Calculated properties

Formula, Theory, Remark, Result
gas-phase reaction ZnMeEt → ZnEt + Me, PBE0-D3(BJ), -, Zn-C bond length to the leaving ligand in the reactant 1.928 Å; Σ(Wiberg-Mayer bond orders) to the leaving ligand 0.55; relaxed force constant of the bond that breaks 227 N/m; Bader charge of the leaving ligand in the reactant -0.41 e; electronic dissociation energy to unrelaxed fragments 346 kJ/mol
gas-phase reaction ZnMeI → ZnI + Me, PBE0-D3(BJ), -, Zn-C bond length to the leaving ligand in the reactant 1.920 Å; Σ(Wiberg-Mayer bond orders) to the leaving ligand 0.62; relaxed force constant of the bond that breaks 233 N/m; Bader charge of the leaving ligand in the reactant -0.33 e; electronic dissociation energy to unrelaxed fragments 337 kJ/mol
gas-phase reaction ZnEt2(CO) → ZnEt2 + CO, PBE0-D3(BJ), a ligand is only loosely held, Zn-C bond length to the leaving ligand in the reactant 3.067 Å; Σ(Wiberg-Mayer bond orders) to the leaving ligand 0.00; Bader charge of the leaving ligand in the reactant 0.01 e; electronic dissociation energy to unrelaxed fragments 11 kJ/mol
gas-phase reaction ZnEtCl → ZnCl + Et, PBE0-D3(BJ), -, Zn-C bond length to the leaving ligand in the reactant 1.925 Å; Σ(Wiberg-Mayer bond orders) to the leaving ligand 0.65; relaxed force constant of the bond that breaks 227 N/m; Bader charge of the leaving ligand in the reactant -0.30 e; electronic dissociation energy to unrelaxed fragments 322 kJ/mol
gas-phase reaction Zn(nPr)2 → Zn(nPr) + nPr, PBE0-D3(BJ), -, Zn-C bond length to the leaving ligand in the reactant 1.944 Å; Σ(Wiberg-Mayer bond orders) to the leaving ligand 0.54; relaxed force constant of the bond that breaks 214 N/m; Bader charge of the leaving ligand in the reactant -0.40 e; electronic dissociation energy to unrelaxed fragments 322 kJ/mol
gas-phase reaction ZnMe(OtBu) → Zn(OtBu) + Me, PBE0-D3(BJ), -, Zn-C bond length to the leaving ligand in the reactant 1.905 Å; Σ(Wiberg-Mayer bond orders) to the leaving ligand 0.67; relaxed force constant of the bond that breaks 244 N/m; Bader charge of the leaving ligand in the reactant -0.34 e; electronic dissociation energy to unrelaxed fragments 355 kJ/mol